SevenNet-l3i5 (machine-learned potential) gives a neutral Ru monovacancy in Ru1 Ta2 W2 in No. 139 (25-atom cell, from the pure elements) an E<sub>form</sub> of 2.06 eV.
HSE06 hybrid DFT predicts that a neutral N monovacancy (site 2 of 5) in Al5 In1 N5 P1 in No. 8 (36-atom cell, from the pure elements) (remark: doubtful: it includes the strain energy of another functional's geometry) has an E<sub>form</sub> of 4.84 eV.
r²SCAN+rVV10 gives a neutral interstitial H atom in K2 Sb2 Se1 Te3 in No. 1 (32-atom cell, from the pure elements) an E<sub>form</sub> of 1.06 eV.
r2SCAN meta-GGA gives a neutral N monovacancy (next to 2 Al and 2 Ga) in Al2 Ga1 In2 N5 in No. 119 (50-atom cell, from the pure elements) an E<sub>form</sub> of 4.45 eV.
r2SCAN meta-GGA predicts that neutral antisite Rh on the Mg sublattice in Fe1 Mg1 Pt1 Rh1 in No. 216 (32-atom cell, from the pure elements) has an E<sub>form</sub> of 1.63 eV.
GGA-PBEsol predicts that a neutral S-on-In antisite in Sc4InC2S in P-6m2 (32-atom cell, from the pure elements) has an E<sub>form</sub> of -1.19 eV.
HSE06 hybrid DFT gives a neutral interstitial N atom in B6 Ce5 Fe2 in No. 166 (52-atom cell, from the pure elements) (remark: doubtful: it includes the strain energy of another functional's geometry) an E<sub>form</sub> of -2.73 eV.
GGA-PBEsol predicts that a neutral Mg monovacancy (site 2 of 3) in ordered Mg<sub>0.375</sub>Cd<sub>0.625</sub>S in No. 160 (48-atom cell, from the pure elements) has an E<sub>form</sub> of 5.94 eV.
GGA-PBEsol predicts that a neutral Cu monovacancy (13-fold site) in Cu3 Hf5 in No. 123 (32-atom cell, Hf-rich) has an E<sub>form</sub> of 0.99 eV.
BLYP predicts that neutral antisite P on the Ga sublattice in Al1 B2 Ga1 P4 in No. 8 (32-atom cell, from the pure elements) (remark: doubtful: it includes the strain energy of another functional's geometry) has an E<sub>form</sub> of 2.04 eV.
rev-vdW-DF2 gives a neutral P-on-Al antisite (next to 4 P) in In4Al3P4As3 in P1 (28-atom cell, from the pure elements) (remark: doubtful: it includes the strain energy of another functional's geometry) an E<sub>form</sub> of 2.99 eV.
MS-B86bl predicts that a neutral interstitial He atom in Pd13 Pt3 in No. 38 (32-atom cell, Pd-rich) (remark: doubtful: it includes the strain energy of another functional's geometry) has an E<sub>form</sub> of 4.04 eV.